DFT results

When a Na interstitial in stibnite Sb₂S₃ is calculated with r2SCAN+rVV10, the Bader charge of the Na atom (defect charge +1) is 0.85 e.
We ran r2SCAN+rVV10 on Na substituting for Ga in GaAlSb₂ (space group P-4m2) (alloy with an ordered atomic arrangement) (remark: this charge state isn't settled) and found that its Bader charge of the Na atom (defect charge 0) is 0.77 e.